- B1 Se1 in P63/mmc: rev-vdW-DF2 bulk elastic modulus 102 GPa
- Al2 C3 Hf5 in R-3m: MACE-MPA-0 (machine-learned potential) bulk elastic modulus 163 GPa
- Au1 Bi1 Te1 in C2/c: PET-OMAD-S (machine-learned potential) (remark: doubtful: it relaxed to a cell whose proportions differ from the given one's by over 8%) bulk elastic modulus 38 GPa
- Co2 La3 Ni1 Sn3 in P-62m: MACE-MPA-0 (machine-learned potential) bulk elastic modulus 73 GPa
- In1 Mg5 Ni1 in P4/mmm: GAM bulk elastic modulus 48 GPa
- Ni3 W4 in P6/mmm: MACE-MPA-0 (machine-learned potential) bulk elastic modulus 278 GPa
- Ga2 Mn1 Ni1 in P4/mmm: MACE-MPA-0 (machine-learned potential) (remark: doubtful: it relaxed to a cell whose proportions differ from the given one's by over 8%) bulk elastic modulus 120 GPa
- Cd6 S1 Se4 Te1 in C2/m: PET-MAD-S 1.6 (machine-learned potential) bulk elastic modulus 62 GPa
- Ca1 O4 Y2 in Fd-3m, in the unit cell of CaLa2O4: PBEsol bulk elastic modulus 56 GPa
- Au1 Na1 O4 Sr2 in P4/mmm: PBEsol bulk elastic modulus 92 GPa
- Ge1 N1 Zr3 in Cmcm: PET-OMAD-S (machine-learned potential) bulk elastic modulus 145 GPa
- Mg1 Po1 in F-43m: PBEsol bulk elastic modulus 31 GPa
- Au3 Ge1 La4 in Pmm2: HSE06 bulk elastic modulus 65 GPa
- LaGa2 in Fd-3m: r²SCAN bulk elastic modulus 71 GPa
- Ge1 Pt3 Sc1 in P4mm: r²SCAN bulk elastic modulus 138 GPa
- Al2 O6 Pt1 Sr1 in R-3: MACE-MPA-0 (machine-learned potential) bulk elastic modulus 113 GPa
- As1 Ba1 P2 in P-1: HSE06 bulk elastic modulus 42 GPa
- Co1 Cu7 in P-6m2: SevenNet-l3i5 (machine-learned potential) bulk elastic modulus 185 GPa
- Hg2 Ni1 Pd1 in P4/mmm: PET-OMat-S (machine-learned potential) bulk elastic modulus 116 GPa
- Hf2Ga2C in R-3m: PBEsol bulk elastic modulus 122 GPa
- As1 Pt5 Sc1 in P4/mmm: PBEsol bulk elastic modulus 217 GPa
- Fe3 Ni5 Pt2 in P4/mmm: SevenNet-l3i5 (machine-learned potential) bulk elastic modulus 197 GPa
- Ag2 Co1 O2 Se2 Sr2 in I4/mmm: MACE-MPA-0 (machine-learned potential) bulk elastic modulus 51 GPa
- NpSbTe in P4/nmm: PET-OMat-S (machine-learned potential) bulk elastic modulus 57 GPa
- Al2 Ir3 Ta1 in P4/mmm: HSE06 bulk elastic modulus 277 GPa
- Mn5Ru in Amm2: SevenNet-0 (machine-learned potential) bulk elastic modulus 282 GPa
- Br1 Cl3 Ta1 in C2/m: rVV10 bulk elastic modulus 21 GPa
- cubic Laves phase ScIr2: r²SCAN bulk elastic modulus 237 GPa
- Al1 As2 In2 P1 in Pm: PET-OMAD-S (machine-learned potential) bulk elastic modulus 62 GPa
- RbK2Cu3P2 in R-3m: r²SCAN bulk elastic modulus 29 GPa
- F6 Na2 W1 in Immm: SevenNet-l3i5 (machine-learned potential) bulk elastic modulus 52 GPa
- As1 Au3 Se4 in P-43m: BEEF-vdW bulk elastic modulus 52 GPa